{"formula": "Na2PdO3", "sg": "#12", "xc": "r²SCAN", "cell parameter a [Å]": 5.374, "b lattice parameter [Å]": 9.308, "unit-cell edge length c [Å]": 5.590}
{"formula": "Ga2SiSe(110) surface", "sg": "#122", "case": "4.0 Å thick", "xc": "GGA-PBEsol", "electron affinity χ [eV]": 3.98}
{"formula": "NbVMoSi2", "sg": "#65", "xc": "r²SCAN", "ΔHf [eV per atom]": -0.51}
{"formula": "BaV2CoO8(11-20) surface", "sg": "#147", "case": "7.7 Å thick", "xc": "r²SCAN+rVV10", "electron affinity χ [eV]": 6.33}
{"formula": "Zr2AsN(110) surface", "sg": "#123", "case": "10.1 Å thick", "xc": "rev-vdW-DF2", "remark": "doubtful: it includes the strain energy of another functional's geometry", "γ_surf [J/m^2]": 0.01}
{"formula": "Sc3Mn2PdGe3(010) surface", "sg": "#38", "case": "5.6 Å thick", "xc": "MACE-MPA-0 (machine-learned potential)", "remark": "not the ground state", "γ_surf [J/m^2]": 1.58}
{"formula": "Mg3Cd2Zn3S8", "sg": "#6", "case": "P_S defect (site 6 of 8), 1/16 substitution", "xc": "r²SCAN", "cell parameter a [Å]": 6.869, "b lattice parameter [Å]": 3.950, "unit-cell edge length c [Å]": 13.09, "mean distance between the dopant and its 4 nearest neighbours [Å]": 2.410, "change in cell volume per atom [%]": 0.236}
{"formula": "beryllium diphosphide (BeP2)", "sg": "#15", "case": "Pb_P defect (site 1 of 5), 1/16 substitution", "xc": "MACE-MPA-0 (machine-learned potential)", "substitution energy E_sub [eV]": 2.32}
{"formula": "InGa5AsSb5", "sg": "P2", "xc": "GGA-PBEsol", "theoretical energy gap between occupied and unoccupied states [eV]": 0.000}
{"formula": "Zr5C3N2", "sg": "#166", "case": "neutral v_Zr defect (site 2 of 3), calculated in a cell of 40 atoms", "xc": "OFR2", "DOS near EF (about ±0.4 eV) [states/eV per atom]": 0.174}
{"formula": "AgNCO", "sg": "#63", "case": "Cr_Ag defect, doped with 12.5% chromium", "xc": "HSE06+D3(BJ)", "theoretical energy gap between occupied and unoccupied states [eV]": 0.179, "net spin magnetic moment per cell [μ_B]": 5, "maximum local spin moment [μ_B]": 3.750}
{"formula": "Rb2K4SbBi", "sg": "#187", "xc": "HSE03", "theoretical largest gap near EF [eV]": 0.377, "theoretical energy gap between occupied and unoccupied states [eV]": 0.377}